Calculated properties

gaseous MoMe, name: methylmolybdenum | binary-encounter-Bethe (BEB) theory on G0W0 levels//ωB97X-D3(BJ) (remark: not checked against measurements) | total electron-impact ionization cross section Q_ion(8 eV) 0.104 Å² | total electron-impact ionization cross section Q_ion(10 eV) 1.13 Å² | total electron-impact ionization cross section Q_ion(12 eV) 2.34 Å² | total electron-impact ionization cross section Q_ion(15 eV) 4.11 Å² | total electron-impact ionization cross section Q_ion(20 eV) 6.51 Å² | total electron-impact ionization cross section Q_ion(30 eV) 9.22 Å²
the gas-phase protolysis NiCl2 + HN(CH3)2 → Ni(N(CH3)2)Cl + HCl | transition-state theory with Eckart tunneling on CCSD(T)//ωB97X-D3(BJ) (remark: the same calculation in ωB97M-V missed its lab check on rates; the pair may be trapped as a complex; its basis overbinds saddles with such heavy atoms, so the barrier is probably too low) | log10 of the high-pressure-limit rate constant (cm³ molecule⁻¹ s⁻¹) at 100 °C -19.3 | log10 of the high-pressure-limit rate constant (cm³ molecule⁻¹ s⁻¹) at 200 °C -18.0 | log10 of the high-pressure-limit rate constant (cm³ molecule⁻¹ s⁻¹) at 300 °C -17.1 | log10 of the high-pressure-limit rate constant (cm³ molecule⁻¹ s⁻¹) at 400 °C -16.4
zinc-blende gallium arsenide, iridium replacing gallium, net spin 1 μB at charge +1 and 2 μB at charge 0 | HISS (remark: the spin is unsure; from an extrapolated curve; such barriers missed their lab check, and real ones can be far lower) | classical barrier for electron capture at charge state +1 (configuration-coordinate diagram) 1.44 eV | classical hole capture barrier at charge 0 from the configuration coordinate diagram 0.22 eV
(101) face of alpha-cristobalite SiO2 carrying 4.9 hydroxyls per square nanometre as single silanols, Al atom (in C2H4Al; bonded to 2 C, and to 2 O of the surface) of the adsorbed product of the step O-AlEt2* → O-Al(CH2CH2)* + C2H6 (earlier: AlEt3 monomer binds at O-H and loses Et as C2H6), coverage 0.61 per nm² | PBEsol ΔSCF on r2SCAN+rVV10 geometries (remark: its lab check passed, but had no case like this; its calibration, in a metal, may not carry over; the product may have lower forms) | BE(Al 2p3/2) relative to E_vac of the surface prior to adsorption (single-line experimental calibration) 79.14 eV
solution-phase oxidation of the Si-Si linkage of Si(OH)3-Si(GeH3)3 (a molecular cluster representing SiGe) by CH3C(O)OOH in water, 3 further explicit waters, etchant at 1 mol/L, multistep oxidation | r2SCAN-D4/SMD//B3LYP-D4 (remark: this method missed its lab check) | Gibbs free energy barrier at 25 °C (largest rise from the reactants or any preceding minimum) 62.0 kJ/mol | common logarithm of the transition-state theory (TST) rate per bond per second in 1 molar etchant at 25 °C 1.9
tetragonal strontium titanate (I4/mcm, #140), osmium replacing titanium, net spin 3 μB at charge +1 and 2 μB at charge 0 | HSE06 (remark: depends on the cell's size; may include a distortion of the host itself; such values missed their lab check) | PL FWHM (0 K, hole capture, initial charge 0) 0.54 eV
α-Al2O3 (R-3c), Hf on Al's site next to Mg on Al's site, charge +1, spin 1/2, about C1 symmetry, nucleus: Al with 6 O at 1.85 to 1.96 Å, 1.94 Å from the atom with the most spin | DD-PBE0 on HSE06 geometries (remark: the isotropic part lacks core polarization) | isotropic component of the aluminum-27 hyperfine interaction -14.0 MHz | ²⁷Al dipolar hyperfine coupling b (A∥ = a_iso + 2b) 0.88 MHz
MoO2Cl2 adsorbed on Si-terminated Mo3Si(110) precovered with 16.3 O per nm², 1.35 nm² cell | rev-vdW-DF2 (remark: this method missed its lab check on clean surfaces; the surface itself rearranges; the layer rearranges into a higher form than its reference, and a lower one may exist; an adsorbed state may be short-lived; it may split as it lands; the layer has a lower arrangement that the search missed; the search may have missed a lower arrangement of the layer; may include a further rebuilding of the surface) | adsorption energy (negative values indicate binding) -2.84 eV
a stack of MoSe2, MoSe2 and WSe2 (bottom to top) in AbA BcB CaC stacking, sites lettered from the bottom, anions in capitals, strained to a common lattice | rev-vdW-DF2 (remark: not checked against measurements; sensitive to the choice of valence shells) | Eb per interface 22.53 meV/Å²
Si–Si cleavage step in silicon wet etching by aqueous HF with H3O⁺ (cluster model SiHF2-SiH3), 3 further explicit waters, etchant at 1 mol/L, its parts already together, associative path | LC-ωPBE-D3(BJ)/SMD//B3LYP-D4 (remark: this method missed its lab check) | free energy of the pre-reaction complex with respect to the isolated reactants at 25 °C 37.0 kJ/mol | Gibbs energy of activation Δ‡G for TS1 measured from the isolated reactants (formation of the Si-F bond, 25 °C) 40.8 kJ/mol | relative Gibbs energy of the intermediate adduct (25 °C, separated reactants taken as zero) 40.4 kJ/mol | free energy of the second transition state (Si–Si bond breaking with hydrogen transfer) with respect to the isolated reactants at 25 °C 130.4 kJ/mol | Gibbs free energy of the product complex relative to the separated reactants at 25 °C -76.0 kJ/mol
gaseous GaMe2(OH2), name: aquadimethylgallium | G0W0@ωB97X-D3(BJ)//ωB97X-D3(BJ) (remark: not checked against measurements) | binding energy of occupied level 13 counted down from the HOMO, degenerate levels counted once 24.9 eV | binding energy of occupied level 14 counted down from the HOMO, degenerate levels counted once 33.4 eV
4H-SiC(0001), with one OH on each top Si atom, ordered monolayer of the silanetriol C4H12O3Si (O-H* + R-Si(OH)3 → O-Si(OH)2R* + H2O, R = butyl), 4.88 molecules per nm², 2 per cell | r2SCAN+rVV10 on rev-vdW-DF2 geometries (remark: this kind of calculation missed its lab check; on the hexagonally stacked one of this polytype's two terraces; such changes were mostly too negative; the silanes aren't cross-linked; the uncoated slab has two close forms, which differ in work function) | work function change upon coating (vacuum level shift, no band bending) -0.26 eV
lone Zr adatom at a step of Au(100) whose edge runs along a close-packed row | r2SCAN+rVV10 (remark: this method missed its lab check on metal adatoms; one such structure, met by chance) | adsorption energy of the atom from vacuum, after it has incorporated into or reconstructed the surface -6.990 eV
polar Pca2₁ phase of HfO2 with 9.38 cat.% Y and 9.38 cat.% V, stress-free, one quasi-random Hf26Y3V3O64 cell, uniform polarization reversal through the tetragonal structure | LDA (remark: the same calculation in r2SCAN+rVV10 missed its lab check; real films switch at far lower fields) | intrinsic Ec from the steepest slope of the path (forward) 18.7 MV/cm | theoretical intrinsic coercivity from the steepest slope of the polarization-reversal path, backward 12.3 MV/cm
GaN (wurtzite), Cr content 16.7% of cation sites, stress-free, one quasi-random Ga40Cr8N48 cell, lowest unconstrained path found for polarization reversal in 48 formula units | HSE06 on r2SCAN+rVV10 geometries (remark: not checked against measurements) | energy barrier for polarization reversal 106.1 meV per formula unit
reactant complex of the gas-phase abstraction Cu(dmap)2 + CH3 → Cu(CH3N(CH3)CHCH(CH3)O)(dmap) + CH4, singlet; dmap: 1-dimethylamino-2-propoxide | ωB97M-V//ωB97X-D3(BJ) (remark: not checked against measurements) | 298 K enthalpy referenced to the isolated reactants -28.1 kJ/mol
TiSi2 (Fddd), added Cl atom, having taken the site of one Si, which it pushed off, with a the shortest axis and c the longest | r²SCAN | Cl offset from the closest perfect-lattice Si site 0.04 Å
gas-phase dissociative ionization e⁻ + Co(MeCp)(C4H6) → Co(C4H6) + MeCp⁺ + 2 e⁻, ligand: butadiene | B2GP-PLYP-D3(BJ)//ωB97X-D3(BJ) (remark: not checked against measurements; the double hybrid and the other functionals disagree; a ground state's spin is unsure) | Eth (thermochemical, 0 K) 13.35 eV
In2O3 (Ia-3) with Se on 1.04% of the O sites (4.8×10²⁰ cm⁻³), periodic array of neutral dopants, at the undoped r2SCAN lattice, no spin-orbit coupling | r²SCAN (remark: not checked against measurements) | theoretical mean energy of the second-lowest impurity band in the gap above the valence band edge 0.67 eV | theoretical second-lowest in-gap impurity band bottom above the VBM 0.65 eV | theoretical upper band edge of the 2nd-lowest gap impurity band above the VB edge 0.68 eV | occupation fraction of the 2nd-lowest gap-state impurity band 100 % | on-site Se contribution to the second-lowest impurity band in the forbidden gap 29 % | percentage of the second-lowest in-gap impurity band on the neighbors of Se 7 %
amorphous In-Ga-Zn oxide (In:Ga:Zn = 2:1:3), Zn atom (bonded to 4 O at 1.90 to 2.10 Å), defect-free, quenched sample 3 | LAK on r2SCAN geometries (remark: such values missed their lab check; a learned potential made the glass) | nuclear quadrupole coupling constant C_Q of ⁶⁷Zn 31.0 MHz
bare Cu(110), ordered monolayer of the carboxylic acid C11H5F17O2 (R-COOH → RCOO* + ½ H2, R = 1H,1H,2H,2H-perfluorodecyl) | BEEF-vdW on rev-vdW-DF2 geometries (remark: not checked against measurements; a thicker slab binds a little more weakly; a small difference, which magnifies errors) | grafting energy per additional molecule between grafting densities of 2.79 and 3.19 nm⁻² (negative = favourable) -1.7 eV | grafting energy per additional molecule between grafting densities of 3.19 and 3.72 nm⁻² (negative = favourable) -1.9 eV
mono-THF adduct SbCl3(thf) dissociating in the gas phase to SbCl3 and free tetrahydrofuran, thf: tetrahydrofuran | PBE0-D3(BJ)//ωB97X-D3(BJ) (remark: not checked against measurements) | bond dissociation energy at 0 K 0.45 eV
(100) silicon with a 2×1 dimer reconstruction and every dimer atom singly H-terminated, etch step (*Si)2(*SiH)Si• + HF(g) → (*Si)2(*SiH)SiF + H(g) (the dangling bond taking F from HF), 1.18 nm² cell | r2SCAN+rVV10 | change in outward dipole moment per cell after the reaction step and removal of any gaseous product, relative to the surface before the step -0.12 e Å
Al3InAs4 (P-43m, #215), gallium replacing aluminum, an ordered alloy | DD-RSH-CAM | stable dopant charge state q (the only one) 0.00 e
extra Mo atom in borophosphosilicate glass with 3 B and 2 P per 14 Si, Fermi level at mid-gap | DD-PBE0 on r2SCAN geometries (remark: not checked against measurements; the glass is a bond-switching model; no lower charge was tried) | most stable charge state 2 e
bare ZrN(100) following hydrogen adsorption, 28.6 × 10¹⁴ cm⁻² H added, reaction 1/2 H2(g) → H(surface), 0.84 nm² cell | r2SCAN+rVV10 (remark: not checked against measurements; a rebuilt layer, which a real surface needn't reach) | mean energy of reaction for building up this coverage from zero -0.10 eV | average reaction energy from 19.1 per nm² to this coverage -0.11 eV
dissociation of adsorbed CH3CH2I into adsorbed CH2CH2I and H on Mo(110) with 1.7 preadsorbed ethylbenzene molecules per nm², 1.75 nm² cell, PhEt: ethylbenzene | harmonic transition-state theory on r2SCAN+rVV10//rev-vdW-DF2 (remark: the same calculation in rev-vdW-DF2 missed its lab check on clean surfaces' barriers; the layer rearranges into a higher form than its reference, and a lower one may exist; the search may have missed a lower arrangement of the layer; the saddle is mainly another motion than the bond's breaking; may be too fast, as any rise to the separated fragments isn't counted; a reactant or product has no intact minimum; further bonds break past the saddle) | base-10 logarithm of the forward reaction rate constant in s⁻¹ at 200 °C 10.5 | base-10 logarithm of the forward reaction rate constant in s⁻¹ at 300 °C 10.8 | base-10 logarithm of the forward reaction rate constant in s⁻¹ at 400 °C 11.0
amorphous HfO2 with 6.7 OH per nm², band of the torsion of OH bonded to Hf (one mode per cell) at the reacting site before the step O-H* + MoO2Cl2 → O-MoO2Cl* + HCl, 1.2 nm² cell | PBEsol (remark: such values missed their lab check in r2SCAN+rVV10; one small patch, and a learned potential made the glass) | harmonic vibrational wavenumber ν̃ 706 cm^-1
ruthenium (P6_3/mmc, #194), Al-S pair (Al on Ru's site and S on Ru's site), 96-site supercell, 3.08 Å apart, on lattice sites 2.65 Å apart, sharing 2 host neighbours | PBEsol on rescaled r2SCAN geometries (remark: the same calculation in r2SCAN missed its lab check on indium's pairs in Cu and Ag; the interaction reaches far, so further shells and periodic images may matter) | binding energy (positive for attraction) 0.332 eV
the gas-phase oxidative addition Ir(Me-amd)(CO)2 + HI → IrH(Me-amd)I(CO)2, Me-amd: N,N'-dimethylacetamidinate | transition-state theory with Eckart tunneling on r2SCAN-D4//ωB97X-D3(BJ) (remark: the same calculation in ωB97M-V missed its lab check on rates; overstated, as the saddle lies below the reactants; may be far slower at low pressure) | log10 of the high-pressure-limit rate constant (cm³ molecule⁻¹ s⁻¹) at 100 °C -11.1 | log10 of the high-pressure-limit rate constant (cm³ molecule⁻¹ s⁻¹) at 200 °C -11.7 | log10 of the high-pressure-limit rate constant (cm³ molecule⁻¹ s⁻¹) at 300 °C -12.1 | log10 of the high-pressure-limit rate constant (cm³ molecule⁻¹ s⁻¹) at 400 °C -12.3
indium zinc oxide (amorphous, 5 In per 1 Zn), O atom (bonded to 3 In and 1 Zn; 3.17 Å from the defect) at interstitial H (charge -1; as H on metal; nearest metals In at 1.9 Å, In at 1.9 Å, In at 3.2 Å, In at 3.2 Å and In at 3.5 Å) | HSE06 on r2SCAN geometries (remark: such values missed their lab check; a learned potential made the glass; usually not the lowest form at this charge; includes a lasting rearrangement of the glass) | nuclear quadrupole coupling constant C_Q of ¹⁷O -1.69 MHz
wurtzite gallium nitride, interstitial arsenic, charge +3 | PBEsol | d(As–Ga) for the 4th nearest Ga atom 2.56 Å